1. gas-phase ion-pair formation e⁻ + Hdmamp → CH3C(CH2)(CH3)OH⁻ + NMe2⁺ (rearranged) + e⁻, parent molecule: 1-dimethylamino-2-methyl-2-propanol: r2SCAN-D4//ωB97X-D3(BJ) (remark: not checked against measurements) thermodynamic threshold energy at 0 K 8.48 eV
2. gas-phase dissociative ionization e⁻ + Mo(NtBu)(NMe2)2 → Mo(NtBu)(NMe2) + NMe2⁺ (rearranged) + 2 e⁻: ωB97M-V//ωB97X-D3(BJ) (remark: not checked against measurements; a ground state's spin is unsure) thermodynamic threshold energy at 0 K 8.87 eV
3. gas-phase ion-pair formation e⁻ + Zr(SiH3)(NMe2)3 → Zr(SiH3)(NMe2)2⁻ + NMe2⁺ (rearranged) + e⁻: PBE0-D3(BJ)//ωB97X-D3(BJ) (remark: not checked against measurements) thermodynamic threshold energy at 0 K 9.16 eV
4. MnBr(CO)2⁺ + CO + 2e⁻ channel in electron ionization of gas-phase MnBr(CO)3: CCSD(T)//ωB97X-D3(BJ) (remark: not checked against measurements; a large triples correction) thermodynamic threshold energy at 0 K 8.01 eV
5. gas-phase dissociative ionization e⁻ + ZrH(NHMe)3 → Zr(NHMe)3⁺ + H + 2 e⁻: CCSD(T)//ωB97X-D3(BJ) (remark: not checked against measurements) thermodynamic threshold energy at 0 K 8.59 eV
6. gas-phase dissociative ionization e⁻ + ScEt2(NH2) → ScEt(NH2) + C2H5⁺ + 2 e⁻: ωB97M-V//ωB97X-D3(BJ) (remark: not checked against measurements) thermodynamic threshold energy at 0 K 10.88 eV
7. Mo(CO)(PH3) + e⁻ → Mo(PH3)⁻ (loosely bound pieces) + CO, gas phase: ωB97M-V//ωB97X-D3(BJ) (remark: not checked against measurements; a ground state's spin is unsure; the neutral has a lower form) thermodynamic threshold energy at 0 K 0.57 eV
8. gas-phase dissociative ionization e⁻ + TaCl4(SMe) → TaCl4 + SMe⁺ (rearranged) + 2 e⁻: r2SCAN-D4//ωB97X-D3(BJ) (remark: not checked against measurements) thermodynamic threshold energy at 0 K 10.78 eV
9. the gas-phase ion-pair formation e⁻ + InMe3(NCMe) → InMe3⁻ + MeCN⁺ + e⁻, NCMe: acetonitrile: CCSD(T)//ωB97X-D3(BJ) (remark: not checked against measurements) thermodynamic threshold energy at 0 K 12.34 eV
10. gas-phase dissociative electron attachment e⁻ + V(vinyl)4 → V(vinyl)3⁻ (rearranged) + C2H3: r2SCAN-D4//ωB97X-D3(BJ) (remark: not checked against measurements) thermodynamic threshold energy at 0 K 1.17 eV
11. the gas-phase dissociative electron attachment e⁻ + AsH(OiPr)2 → As(OiPr)2⁻ + H: ωB97M-V//ωB97X-D3(BJ) (remark: not checked against measurements) thermodynamic threshold energy at 0 K 1.85 eV
12. gas-phase dissociative electron attachment e⁻ + TiCl3(dmp) → TiCl3 + dmp⁻, dmp: 3-dimethylaminopropyl: r2SCAN-D4//ωB97X-D3(BJ) (remark: not checked against measurements) thermodynamic threshold energy at 0 K 2.90 eV
13. the gas-phase ion-pair formation e⁻ + Mn(SiH3)(CO)4 → Mn(SiH3)(CO)3⁻ + CO⁺ + e⁻: ωB97M-V//ωB97X-D3(BJ) (remark: not checked against measurements; the double hybrid and the other functionals disagree; a ground state's spin is unsure; spin-contaminated) thermodynamic threshold energy at 0 K 13.77 eV
14. gas-phase EI fragmentation Co(SiH3)(CO)4 + e⁻ → [Co(SiH3)(CO)3]⁺ (rearrangement ion) + CO + 2e⁻: PBE0-D3(BJ)//ωB97X-D3(BJ) (remark: not checked against measurements; the double hybrid and the other functionals disagree) thermodynamic threshold energy at 0 K 8.95 eV
15. dissociative (e,2e) ionization of gas-phase Cr(C2H4)(CO)5 to C2H4⁺ and neutral Cr(CO)5: r2SCAN-D4//ωB97X-D3(BJ) (remark: not checked against measurements) thermodynamic threshold energy at 0 K 11.40 eV
16. gas-phase dissociative ionization e⁻ + Te(tBu)Cl → Te(tBu)⁺ + Cl + 2 e⁻: B2GP-PLYP-D3(BJ)//ωB97X-D3(BJ) (remark: not checked against measurements) thermodynamic threshold energy at 0 K 10.58 eV
17. gas-phase dissociative ionization e⁻ + Nb(SiMe3)Cl4 → Nb(SiMe3)Cl3⁺ + Cl + 2 e⁻: ωB97M-V//ωB97X-D3(BJ) (remark: not checked against measurements; a ground state's spin is unsure) thermodynamic threshold energy at 0 K 10.48 eV
18. the gas-phase dissociative electron attachment e⁻ + Ni(MeCp)F → NiF + MeCp⁻: CCSD(T)//ωB97X-D3(BJ) (remark: not checked against measurements) thermodynamic threshold energy at 0 K 2.33 eV
19. gas-phase dissociative ionization e⁻ + Cu(nacnac)(OH2) → Cu(nacnac)⁺ + H2O + 2 e⁻, nacnac: N,N'-dimethyl-2,4-pentanediiminato: PBE0-D3(BJ)//ωB97X-D3(BJ) (remark: not checked against measurements) thermodynamic threshold energy at 0 K 6.92 eV
20. gas-phase electron-impact dissociative ionization of TiCl4·py to TiCl4⁺ + neutral pyridine, with 2 electrons outgoing, py: pyridine: B2GP-PLYP-D3(BJ)//ωB97X-D3(BJ) (remark: not checked against measurements) thermodynamic threshold energy at 0 K 12.02 eV
21. gas-phase dissociative ionization e⁻ + ZrCl2(OMe)2 → ZrCl2(OMe) + OCH3⁺ (rearranged) + 2 e⁻: CCSD(T)//ωB97X-D3(BJ) (remark: not checked against measurements) thermodynamic threshold energy at 0 K 12.19 eV
22. gas-phase dissociative electron attachment e⁻ + TeCl(NHtBu) → Te(NHtBu)⁻ + Cl: r2SCAN-D4//ωB97X-D3(BJ) (remark: not checked against measurements) thermodynamic threshold energy at 0 K 1.27 eV
23. gas-phase ion-pair formation e⁻ + HfBr(NMe2)3 → HfBr(NMe2)2⁻ + NMe2⁺ (rearranged) + e⁻: r2SCAN-D4//ωB97X-D3(BJ) (remark: not checked against measurements) thermodynamic threshold energy at 0 K 9.65 eV
24. gas-phase dissociative electron attachment e⁻ + InH(NMe2)2 → InH(NMe2)⁻ + NMe2: CCSD(T)//ωB97X-D3(BJ) (remark: not checked against measurements) thermodynamic threshold energy at 0 K 0.89 eV